We ran RPBE-D3//r2SCAN+rVV10 on HfCp(NMe2)3 adsorbed on α-cristobalite SiO2(101) with 2.4 OSiMe3 and 2.4 OH per nm² (coverage 0.61 per nm², intact) (remark: not checked against measurements; distant slab atoms move, so it may depend on the cell's size; one of several forms of this termination) and found that its E_ads (negative for stable adsorption) is -0.71 eV.
When the gas-phase dissociative ionization e⁻ + InMeCl → InCl + CH3⁺ + 2 e⁻ is calculated with r2SCAN-D4//ωB97X-D3(BJ) (remark: not checked against measurements), the thermodynamic threshold energy at 0 K is 10.72 eV.
When the reaction RuOF4(g) + 1/2 CH3CH(CH3)OH(g) → Ru(s) + 3/2 CF2O(g) + 3/2 H2(g) + HF(g) is calculated with RPBE//rev-vdW-DF2 (remark: this method missed its lab check, putting depositions too far uphill), the electronic contribution to the reaction energy is -1.39 eV, the Gibbs free energy of reaction at 200 °C and 1 bar partial pressure of each gas is -3.25 eV, the Gibbs free energy of reaction at 300 °C and 1 bar partial pressure of each gas is -3.57 eV and the Gibbs free energy of reaction at 400 °C and 1 bar partial pressure of each gas is -3.89 eV.
When the gas-phase dissociation SnMeF3⁻ → SnF3 + CH3⁻ is calculated with ωB97M-V//ωB97X-D3(BJ) (remark: not checked against measurements), the reaction energy for dissociation at 0 K is 4.34 eV.